Simulation summary

## Ca2MgPt3Zn4 (space group P-4m2)
r2SCAN results
permittivity at 633 nm (ε1): -9.8
permittivity at 633 nm (ε2): 17

## SrAg2Te2 (space group P-3m1)
r2SCAN with spin–orbit coupling results
valence split off energy: 0.64 eV
valence spin splitting: 0.00 meV
valence spin splitting coefficient α: 0.00 eV Å
conduction spin splitting: 0.00 meV
conduction spin splitting coefficient α: 0.00 eV Å

## TiSnCl6 (space group C2/m)
r2SCAN+rVV10 shifted to the HSE06 gap results
refractive index at 589 nm (at 52° from a): 3.30
refractive index at 589 nm (along b): 2.18
refractive index at 589 nm (at 36° from c): 2.62

## CsNa2SbO4 (space group I-42m)
r2SCAN with spin–orbit coupling results
valence spin splitting: 0.00 meV
conduction spin splitting: 0.00 meV

## NaPr2OsO6 (space group P21/c)
r2SCAN shifted to the HSE06 gap results
refractive index at long wavelengths: 2.14
electronic permittivity: 4.57
refractive index at 589 nm: 2.22
birefringence at long wavelengths: 0.081
birefringence at 589 nm: 0.116
onset of direct absorption at 1 per μm: 2.76 eV

## C2H2F3NO (space group P212121)
r2SCAN+rVV10 shifted to the HSE06 gap results
onset of direct absorption at 1 per μm: 7.05 eV
calculated onset above band gap: 0.28 eV
onset of direct absorption at 10 per μm: 7.37 eV
direct absorption at 589 nm: 0.00 per μm
efficiency of an ideal solar cell 0.5 μm thick by direct absorption: 0.0 %

## C12H13N3O4S (space group P-1)
r2SCAN+rVV10 shifted to the HSE06 gap results
calculated onset above band gap: 0.10 eV
onset of direct absorption at 10 per μm: 3.85 eV
direct absorption at 589 nm: 0.00 per μm
efficiency of an ideal solar cell 0.5 μm thick by direct absorption: 11.2 %

## AgReCl6 (space group R-3)
r2SCAN results
nearest neighbours (Re–Cl): 2.32 Å
nearest neighbours (Ag–Cl): 2.70 Å

## Na2MgGaF7 (space group Imma)
r2SCAN results
energy above hull: 0.0 meV/atom
cohesive energy: 4.40 eV/atom
density: 3.40 g/cm³

## L12 NbCo3 (space group Pm-3m)
r2SCAN results
mean Bader basin volume (Nb): 12.0 Å³
mean Bader basin volume (Co): 11.8 Å³

## PtSi64 (space group P-43m)
r2SCAN results
electrons per atom (filled shells, Pt 5d): 9.2
band centre from the valence band top (filled shells, Pt 5d): -4.03 eV
electrons per atom (filled shells, Si 3p): 2.8
band centre from the valence band top (filled shells, Si 3p): -3.82 eV

## RbLuBeSe3 (space group Cmcm)
r2SCAN+rVV10 results
nearest neighbours (Be–Se): 2.23 Å
nearest neighbours (Lu–Se): 2.76 Å
nearest neighbours (Rb–Se): 3.43 Å

## La4BiAsSe2 (space group P2/m)
r2SCAN+rVV10 results
field gradient Vzz (Bi): 3.41 ×10²¹ V/m²
field gradient's asymmetry (Bi): 0.51
quadrupole coupling size (Bi): 34.8 MHz
highest NQR line (Bi): 5.68 MHz
field gradient Vzz (As): 1.08 ×10²¹ V/m²
field gradient's asymmetry (As): 0.02

## Al(NH3)2Br3 (space group C2/m)
r2SCAN+rVV10 results
mean Bader basin volume (Al): 4.3 Å³
mean Bader basin volume (N): 14.8 Å³
mean Bader basin volume (H): 3.5 Å³
mean Bader basin volume (Br): 36.8 Å³

## Ta4OTe9I4 (space group C2/c)
r2SCAN+rVV10 results
mean Bader basin volume (Ta): 14.8 Å³
mean Bader basin volume (O): 9.6 Å³
mean Bader basin volume (Te): 36.1 Å³
mean Bader basin volume (I): 46.4 Å³

## Ac2CoFeO6 (space group P4/mmm)
r2SCAN+U results
volume: 12.1 Å³/atom